Within r²SCAN+rVV10, the band of the bend of OH bonded to Si (mixed with the Si-O stretch of OH bonded to Si; motion of the slab's own bonds; the higher in wavenumber of 2 such; 4 modes per cell) on low-cristobalite SiO2(101) (single-silanol coverage: 4.9 nm⁻²) (slab model with a cell area of 1.6 nm²) is found to have a fraction of the band's vibrational character from the assigned motion of 63 %.